{"compound": "YLuO3", "space_group": "P3m1", "method": "revPBE", "remark": "doubtful: it includes the strain energy of another functional's geometry", "enthalpy of formation [eV atom⁻¹]": -3.4}